1. F on O's site in amorphous In-Ga-Zn oxide (In:Ga:Zn = 4:2:3), at an O site originally bonded to Ga at 1.89 Å, Ga at 1.92 Å, In at 2.29 Å, In at 2.30 Å: HISS (remark: a learned potential made the glass; not checked against measurements; one site in one model) Fermi level, counted upwards from the conduction band minimum, at which the ion takes two electrons and parts into a neutral O vacancy and a distant ion (charge +1) 0.76 eV
2. substitutional F at the O site in amorphous InGaZnO4 quenched at 3 K/ps, parent site O, CN = 3: Ga (1.84 Å), In (2.06 Å), In (2.12 Å): r²SCAN (remark: a learned potential made the glass; not checked against measurements; one site in one model) Fermi level, counted upwards from the conduction band minimum, at which the ion takes two electrons and parts into a neutral O vacancy and a distant ion (charge +1) 0.86 eV